{"compound": "Si₆GeC₅", "space_group": "#157", "method": "DFT (PBE)", "volume per atom [Å3/atom]": 11.9}